{"formula": "monoclinic HfO2", "sg": "P21/c", "case": "Cu_{i}-La_{Hf} pair, in its lowest form at each charge", "xc": "r2SCAN", "remark": "not checked against measurements", "(2+/1+) defect level above the top of the valence band [eV]": 0.57, "pressure dependence of the (+2/+1) level above EV, d(ET − EV)/dP [meV/GPa]": -10, "d(EC − ET)/dp, +2/+1 level [meV/GPa]": 15}
{"formula": "otherwise clean InP(110) surface", "case": "reaction Al(CH3)2* → AlCH3* + CH3* (decomposition of an adsorbed fragment; the group's CH3 moves to a surface In atom that is bonded to its site, and its Al atom bonds to a surface P atom that is two bonds from its site) at two bonded surface atoms (In-CH3 and P-Al(CH3)2), 1.47 nm² cell", "xc": "rev-vdW-DF2//r2SCAN+rVV10", "remark": "r2SCAN+rVV10 missed its lab check on barriers; the surface rearranged as it relaxed", "energy barrier measured from the start of the path [eV]": 0.72, "reverse barrier [eV]": 0.29}
{"formula": "a 3-atom Sn cluster on bare TaC(100)", "case": "lowest form found, unreacted with the surface", "xc": "r2SCAN+rVV10", "remark": "this method missed its lab check", "binding energy per atom relative to isolated adatoms (positive = bound) [eV]": 0.02, "E_(N−1) + E1 − EN (adsorbed clusters and isolated adatom) [eV]": -0.02, "Eb/n relative to isolated gas-phase atoms (positive = bound) [eV]": 3.71}
{"formula": "monoclinic ZrO2", "case": "Ta_{Zr}-Ca_{Zr} pair, charge 0, spin 1/2, about C1 symmetry, nucleus: O with 2 Zr at 2.13 to 2.22 Å and 1 Ca at 2.28 Å, with the most spin", "xc": "DD-PBE0 on HSE06 geometries", "remark": "this charge is never the stable one", "a_iso(¹⁷O) [MHz]": -37.5, "anisotropic ¹⁷O hyperfine coupling constant b (A∥ = a + 2b) [MHz]": -122, "nuclear quadrupole coupling constant of ¹⁷O [MHz]": -14.8, "net spin within the atom's Voronoi cell [electrons]": 0.830}
{"formula": "AlCl2 on the (001) face of Al/Cu-terminated η2-CuAl in the b < c < a setting", "xc": "rev-vdW-DF2", "remark": "this method missed its lab check", "formation energy w.r.t. Al(s) + HCl(g) + H2(g) [eV]": -3.29}
{"formula": "a-GeSe2", "case": "reaction Se-Se + CH3OH → Se-OCH3 + H-Se of one molecule with one Se-Se bond, mean over 3 typical bonds", "xc": "PBE0-D3(BJ) on r2SCAN+rVV10 geometries", "remark": "barely checked against measurements; a learned potential made the glass; probably about 0.2 eV too low, to judge by coupled cluster on molecules", "barrier height from the molecule's lowest-energy configuration adjacent to the bond [eV]": 2.58}
{"formula": "NH3-assisted reaction of H2O with SiH2(SiH3)-H (Si cluster model) that breaks the Si–H bond in aqueous solution", "case": "3 further explicit waters, etchant at 1 mol/L, associative path", "xc": "r2SCAN-D4/SMD//B3LYP-D4", "remark": "this method missed its lab check", "G_rel of the reactant complex (RC) at 25 °C, with the infinitely separated reactants set to zero [kJ/mol]": 29.6, "G_rel of the Si–O bond-forming, H-transfer transition state TS1 (25 °C, zero at separated reactants) [kJ/mol]": 69.2, "relative Gibbs energy of the intermediate adduct (25 °C, separated reactants taken as zero) [kJ/mol]": 65.5, "Gibbs energy of the second transition state relative to the separated reactants (Si-N forms, Si-H breaks and H transfer, 25 °C) [kJ/mol]": 73.5, "G(product complex) − G(separated reactants) at 25 °C [kJ/mol]": -39.7}
{"formula": "gaseous SiHMeCl", "case": "name: chlorohydrido(methyl)silicon", "xc": "binary-encounter-Bethe (BEB) theory on G0W0 levels//ωB97X-D3(BJ)", "remark": "not checked against measurements", "electron-impact ionization rate constant (Maxwellian EEDF, Te = 2 eV) [m³/s]": 3.4e-16, "electron-impact ionization rate constant (Maxwellian EEDF, Te = 3 eV) [m³/s]": 2.5e-15, "electron-impact ionization rate constant (Maxwellian EEDF, Te = 5 eV) [m³/s]": 1.6e-14, "electron-impact ionization rate constant (Maxwellian EEDF, Te = 10 eV) [m³/s]": 7.9e-14}
{"formula": "Si(111), with one H on each top Si atom", "case": "etch step (*Si)2SiI2 → the surface without it + SiI2(g) (SiI2 leaving; once the site has reacted with 1 HI), 1.15 nm² cell", "xc": "r2SCAN+rVV10", "remark": "the saddle may be that of another motion", "zero-point correction to the activation barrier [eV]": -0.07}
{"formula": "HF-mediated In–As bond scission in the InAs model cluster In(OH)2(H2O)-AsH2 in water", "case": "6 further explicit waters, etchant at 1 mol/L, a path on which the metal first binds the new group", "xc": "ωB97M-V/C-PCM//B3LYP-D4", "remark": "this method missed its lab check; includes the metal's uptake of water; the metal may hold too few waters", "G_rel of the reactant complex (RC) at 25 °C, with the infinitely separated reactants set to zero [kJ/mol]": -46.7, "ΔG‡ of the first step (H transfer) measured from the separated reactants at 25 °C [kJ/mol]": 57.5, "G_rel(INT1), separated-reactant reference, intact bond and no new group other than water on the metal, 25 °C [kJ/mol]": 21.2, "Gibbs energy at 25 °C of the second transition state, where the indium–fluorine bond forms, referenced to infinitely separated reactants [kJ/mol]": 41.6, "ΔG of the second intermediate vs. separated reactants (bond intact, new ligand other than H2O on the metal, 25 °C) [kJ/mol]": -4.3, "relative Gibbs energy of TS3 (In-As scission, 25 °C, separated reactants = 0) [kJ/mol]": 6.4}
{"formula": "Pd_2 adsorbed on pristine β-Si3N4(0001)", "case": "lowest form found, unreacted with the surface", "xc": "r2SCAN+rVV10", "remark": "this method missed its lab check; the surface is metastable, as it has a lower form", "binding energy per atom relative to isolated adatoms (positive = bound) [eV]": 0.04, "E_(N−1) + E1 − EN (adsorbed clusters and isolated adatom) [eV]": 0.08, "Eb/n relative to isolated gas-phase atoms (positive = bound) [eV]": 4.38}
{"formula": "Sn(NMe2)4 adsorbed on fluorinated bixbyite Y2O3(111), with 3.1 bridging F per nm²", "case": "coverage 0.52 per nm², intact", "xc": "r2SCAN+rVV10", "remark": "not checked against measurements", "adsorption energy E_ads (negative = exothermic) [eV]": -2.39}
{"formula": "NaCl-type GaN with 16.7% Mg and 16.7% Sn substitution on the cation sublattice", "case": "stress-free, one quasi-random Ga32Mg8Sn8N48 cell", "xc": "LDA", "remark": "the same calculation in HSE06 missed its lab check", "computed band gap (counting any defect levels) [eV]": 1.08}
{"formula": "ordered Ga0.5Al0.5Sb", "sg": "P-4m2", "case": "Pt_{Al} defect, an ordered alloy", "xc": "HSE06", "d_min(Pt–Sb), q = -2 [angstrom]": 2.57, "displacement of Pt from the lattice site in charge state -2 [angstrom]": 0.07}
{"formula": "AlAs (F-43m) with Be on 6.25% of the Al sites (1.4×10²¹ cm⁻³)", "case": "periodic array of neutral dopants, at the undoped r2SCAN lattice, no spin-orbit coupling", "xc": "r2SCAN", "remark": "not checked against measurements", "VBM position above EF in the charged, jellium-compensated undoped cell with the same hole count [eV]": 0.227}
{"formula": "antipolar o-HfO2 (Pbca) with 6.25% Ba cation substitution compensated by 3.12% vacancies on the O sublattice", "case": "clamped to the polar phase's (111) plane at 0% biaxial strain, in its own lowest orientation, one quasi-random Hf30Ba2O62 cell", "xc": "PBEsol", "remark": "not checked against measurements", "shortest pseudocubic lattice parameter [angstrom]": 4.994, "intermediate pseudocubic lattice parameter [angstrom]": 5.113, "longest pseudocubic axis [angstrom]": 5.272}
{"formula": "monoclinic HfO2(001) on amorphous SiO2", "case": "O atom (bonded to 2 Si at 1.59 to 1.60 Å with an angle of 155°; 2.5 Å from the defect's centre; 2.1 Å into the amorphous SiO2 from the interface) at interstitial H (charge -1; 4.1 Å into the amorphous SiO2 from the interface) in a stack", "xc": "HSE06", "remark": "one small model of the interface", "ground-state intrinsic atomic orbital (IAO) charge on the oxygen atom [e]": -0.92}
{"formula": "amorphous InZnO_x (In/Zn = 2/1)", "case": "O atom (bonded to 4 In; 3.07 Å from the defect) at interstitial H (charge -1; as a hydroxyl; nearest metals Zn at 2.4 Å, Zn at 2.5 Å, In at 2.7 Å, In at 2.8 Å and In at 3.0 Å)", "xc": "r2SCAN", "remark": "such values missed their lab check; a learned potential made the glass; metals trap two of the electrons, and in HSE06 such forms are almost never as stable as charge +1; includes a lasting rearrangement of the glass", "¹⁷O quadrupole coupling constant (C_Q) [MHz]": -1.71, "asymmetry ηQ of the quadrupole coupling tensor": 0.21}
{"formula": "zinc-blende CdTe", "sg": "F-43m", "case": "Os_{Cd} defect, net spin 2 μB at charge 0 and 3 μB at charge -1", "xc": "DD-r2SCAN", "remark": "the spin is unsure; a lower electronic state was found; from an extrapolated curve; such barriers missed their lab check, and real ones can be far lower", "classical activation energy for hole capture at charge -1, from the CC diagram [eV]": 2.01}
{"formula": "amorphous In-Zn oxide (In:Zn = 1:2)", "case": "O atom (bonded to 2 In and 2 Zn at 1.95 to 2.48 Å), defect-free, quenched sample 6", "xc": "HSE06 on r2SCAN geometries", "remark": "such values missed their lab check; a learned potential made the glass", "¹⁷O quadrupole coupling constant (C_Q) [MHz]": 2.11}
{"formula": "the aqueous cleavage of the Si-Ge bond of Si(GeH3)(SiH3)(OH)-GeH3 (a cluster model of SiGe) by water", "case": "3 further explicit waters, in pure water, direct path with no adduct", "xc": "ωB97M-V/C-PCM//B3LYP-D4", "remark": "this method missed its lab check; ωB97M-V's barriers for Ge and SiGe are far above those from measured etch rates", "effective activation Gibbs energy at 25 °C (maximum rise above the lowest preceding minimum, reactants included) [kJ/mol]": 96.9, "log10 k (Eyring, per bond, k in s⁻¹, 25 °C, pure water)": -4.2}
{"formula": "bare Ti(0001) substrate", "case": "ordered monolayer of the amine C18H39N (R-NH2 → RNH2*, R = octadecyl), 5.39 molecules per nm², 2 per cell", "xc": "BEEF-vdW on rev-vdW-DF2 geometries", "remark": "not checked against measurements; r2SCAN+rVV10's magnetism here may be an artefact", "work function Φ of the uncoated substrate [eV]": 4.53}
{"formula": "alpha-quartz SiO2", "sg": "P3221", "case": "Zr on Si's site next to Zr on Si's site, charge +1, spin 1/2, about C1 symmetry, nucleus: Si with 4 O at 1.60 to 1.62 Å, 3.26 Å from the atom with the most spin", "xc": "r2SCAN on HSE06 geometries", "remark": "the isotropic part lacks core polarization", "isotropic HFCC of ²⁹Si [MHz]": 1.95, "²⁹Si anisotropic HFCC A_aniso (A∥ = A_iso + 2A_aniso) [MHz]": -0.44}
{"formula": "gaseous Se(NEtMe)2", "case": "name: bis(ethylmethylamido)selenium", "xc": "ωB97M-V//ωB97X-D3(BJ)", "remark": "not checked against measurements; the ion is at best metastable", "adiabatic ionisation energy [eV]": 7.12}
{"formula": "one Cl atom on suspended 1H-MoS2 monolayer with a closest-spaced top–bottom pair of S vacancies", "xc": "HSE06-D3(BJ) on r2SCAN+rVV10 geometries", "remark": "barely checked against measurements", "E_ads at the preferred site (vs. isolated atom, > 0 if bound) [eV]": 4.17, "adsorption energy vs ½ Cl2 at the lowest-energy site [eV]": -2.85, "energy of the most stable site referenced to the pristine-sheet adatom [eV]": -3.37}
{"formula": "Co/Si-terminated CoSi2(110) with H in a subsurface interstitial position", "case": "the most weakly bound atom of an adsorbed layer of 9.9 H atoms/nm² (8 per cell), with the others left on the surface, most stable site 2.15 to 4.3 Å deep", "xc": "RPBE on rescaled rev-vdW-DF2 geometries", "remark": "the same calculation in rev-vdW-DF2 missed its lab check on pure metals; reference state: metastable, as a structure with another adatom moved lies lower", "energy difference ΔE with respect to H at the surface adsorption site [eV]": 1.24}
{"formula": "amorphous InZnO_x (In/Zn = 5/1)", "case": "O atom (neighbours In at 2.08 Å (which has 5 O), In at 2.12 Å (5 O), In at 2.15 Å (6 O); 3.88 Å from the defect) at an O vacancy (charge 0; the missing O was bonded to 3 In; nearest metals In at 1.6 Å, In at 1.7 Å, In at 2.0 Å and In at 3.8 Å), 1 eV broadening, energy scale calibrated to ZnO's measured peak", "xc": "r2SCAN with half a core hole", "remark": "such values missed their lab check; a learned potential made the glass", "O K-edge absorption onset at a cross section of 0.25 Mb [eV]": 530.85, "O K-edge absorption centroid position in the 528–548 eV window [eV]": 538.65, "location of the 1st of 4 maxima in the O K-edge absorption cross-section [eV]": 534.8, "photon energy of O K-edge absorption peak 2 of 4 [eV]": 536.9, "energy of the 3rd of 4 absorption maxima at the oxygen K edge [eV]": 539.2, "oxygen K-edge absorption peak energy (4th of 4 peaks) [eV]": 543.6}
{"formula": "h-BN", "case": "N_{B}-C_{B} pair, at the measured lattice, charge 0, spin 1/2, about C1 symmetry, nucleus: N with 1 N at 1.40 Å and 2 B at 1.43 to 1.47 Å, 1.4 Å from the atom with the most spin", "xc": "HSE06", "nitrogen-14 hyperfine interaction tensor eigenvalue closest to zero [MHz]": 1.67, "¹⁴N principal hyperfine coupling constant (middle by magnitude) [MHz]": -5.67, "principal ¹⁴N hyperfine coupling constant of largest magnitude [MHz]": -6.59, "core-polarization correction to the ¹⁴N Fermi-contact hyperfine coupling [MHz]": -1.63}
{"formula": "hydroxylated rutile SnO2(110) with surface densities of 4.7 terminal and 4.7 bridging OH per nm²", "case": "O atom (in C2F3O2; bonded to C; accepting an H bond from O) of the adsorbed product of the step OH* + CF3COOH → O2CCF3* + H2O, coverage 0.78 per nm²", "xc": "PBEsol ΔSCF on r2SCAN+rVV10 geometries", "remark": "its lab check passed, but had no case like this; the product may have lower forms", "BE(O 1s) relative to E_vac of the surface prior to adsorption (single-line experimental calibration) [eV]": 537.31, "ΔBE(O 1s) vs. the substrate peak [eV]": 1.37}
{"formula": "amorphous mixed oxide of indium, gallium and zinc in the atomic proportions 3:1:1", "case": "In atom (bonded to 5 O at 2.10 to 2.26 Å), defect-free, quenched sample 8", "xc": "r2SCAN", "remark": "such values missed their lab check, which had only other elements; a learned potential made the glass", "C_Q(¹¹⁵In) [MHz]": -165, "asymmetry ηQ of the quadrupole coupling tensor": 0.76}
{"formula": "β-Ga2O3", "sg": "C2/m", "case": "Ca on Ga's site next to Ti on Ga's site, charge +1, spin 1/2, on the Ga site with 6 O at a mean 2.00 Å and the Ga site with 6 O at a mean 2.00 Å, about C1 symmetry, nucleus: O with 3 Ga at 1.86 to 1.95 Å, 2.76 Å from the atom with the most spin", "xc": "r2SCAN on HSE06 geometries", "remark": "in a test radical the isotropic part was over 25% off the all-electron value", "a_iso(¹⁷O) [MHz]": -9.75, "anisotropic ¹⁷O hyperfine coupling constant b (A∥ = a + 2b) [MHz]": -10.4}
{"formula": "Nb2N", "sg": "P-31m", "case": "Ge diffusion by exchange with a vacancy, on Nb's site, paired with a vacancy of Nb", "xc": "r2SCAN", "Bader charge of Ge in the lowest-energy configuration [e]": -0.22, "magnetic moment of Ge in the lowest-energy state [μ_B]": 0, "relaxation volume in the lowest-energy state [Å^3]": -1.8, "minimum Ge-N distance in the ground state [angstrom]": 2.06, "minimum Ge-Nb distance in the ground state [angstrom]": 2.55}